Calculated properties

Task: estimate the r2SCAN result for TiMo7 (space group P4/mmm).
Answer: average formation energy E_f for a vacancy set 3.56 eV

Q: What does r2SCAN give for Ni3IrSi2 (space group Pmc21)?
A: The average formation energy E_f for a vacancy set is 1.07 eV.

Q: What does r2SCAN give for CrOs3 (space group P63/mmc)?
A: The average formation energy E_f for a vacancy set is 3.01 eV.

Q: What does r2SCAN give for Rh2AlGe2 (space group P-3m1)?
A: The average formation energy E_f for a vacancy set is 1.25 eV.

Task: estimate the r2SCAN result for ScFe3Si2 (space group Pmmn).
Answer: average formation energy E_f for a vacancy set 1.58 eV

Q: What does r2SCAN give for face-centered cubic ruthenium?
A: The average formation energy E_f for a vacancy set is 2.63 eV.

Q: What does r2SCAN+rVV10 give for Ba2PdAl (space group R3m)?
A: The average formation energy E_f for a vacancy set is 0.91 eV.

Task: estimate the r2SCAN result for Tm4Ga3Si (space group Pmm2).
Answer: average formation energy E_f for a vacancy set 2.21 eV

Q: What does r2SCAN give for La3Ni2Si3 (space group Cmcm)?
A: The average formation energy E_f for a vacancy set is 1.52 eV.

Q: What does r2SCAN give for tetragonal pentavanadium trisilicide?
A: The average formation energy E_f for a vacancy set is 2.40 eV.

Task: estimate the r2SCAN result for U2Al3Si (space group R-3m).
Answer: average formation energy E_f for a vacancy set 1.70 eV

Q: What does r2SCAN give for Dy3OsSi3 (space group C2/m)?
A: The average formation energy E_f for a vacancy set is 2.02 eV.

Q: What does r2SCAN give for CoNi12Ge3 (space group P4/mmm)?
A: The average formation energy E_f for a vacancy set is 1.16 eV.

Q: What does r2SCAN give for TiW (space group Fd-3m)?
A: The average formation energy E_f for a vacancy set is 2.37 eV.

Q: What does r2SCAN give for Zr6Ru7Al16 (space group Fm-3m)?
A: The average formation energy E_f for a vacancy set is 1.56 eV.

Task: estimate the r2SCAN result for Fe2Zn5 (space group P4/mbm).
Answer: average formation energy E_f for a vacancy set 0.92 eV

Q: What does r2SCAN give for CoIr (space group Pmma)?
A: The average formation energy E_f for a vacancy set is 1.86 eV.

Q: What does PBEsol give for Co3Al3Si4 (space group Im-3m)?
A: The average formation energy E_f for a vacancy set is 2.12 eV.

Task: estimate the r2SCAN result for Sc3Ni2Si3 (space group Cmcm).
Answer: average formation energy E_f for a vacancy set 2.02 eV

Task: estimate the r2SCAN result for Zr3Ga3Al (space group Cmcm).
Answer: average formation energy E_f for a vacancy set 2.32 eV

Q: What does r2SCAN give for Ce3Co2Si4 (space group C2/m)?
A: The average formation energy E_f for a vacancy set is 1.78 eV.

Q: What does r2SCAN give for Ti2VPd (space group Fm-3m)?
A: The average formation energy E_f for a vacancy set is 1.09 eV.

Q: What does r2SCAN give for YPd3Zn2 (space group P63/mmc)?
A: The average formation energy E_f for a vacancy set is 1.27 eV.

Task: estimate the r2SCAN result for FeNi12Ge3 (space group Im-3m).
Answer: average formation energy E_f for a vacancy set 1.33 eV

Q: What does r2SCAN give for lanthanum monogermanide (LaGe) (space group Pnma)?
A: The average formation energy E_f for a vacancy set is 1.61 eV.

Task: estimate the r2SCAN result for Tm3Ir2Si3 (space group Cmcm).
Answer: average formation energy E_f for a vacancy set 2.01 eV

Q: What does r2SCAN give for Mn9Co7 (space group Pm-3m)?
A: The average formation energy E_f for a vacancy set is 2.39 eV.

Task: estimate the LDA result for bcc molybdenum.
Answer: average formation energy E_f for a vacancy set 2.94 eV

Q: What does r2SCAN+rVV10 give for LaNi4Bi12 (space group Im-3)?
A: The average formation energy E_f for a vacancy set is 0.96 eV.

Task: estimate the r2SCAN result for SrMg8Zn4 (space group I4/mmm).
Answer: average formation energy E_f for a vacancy set 1.04 eV

Task: estimate the r2SCAN result for NiZnAl4 (space group I41/amd).
Answer: average formation energy E_f for a vacancy set 1.38 eV

Q: What does r2SCAN give for Zr8Si (space group I4/mmm)?
A: The average formation energy E_f for a vacancy set is 2.00 eV.